Within TASK, intermetallic Ti2Ni3Cu in P-3m1 is found to have a calculated electronic band gap of 0.0 eV.
intermetallic Ir3Al4 in R-3m was studied in DFT-HSE06, where its calculated electronic band gap equals 0.0 eV.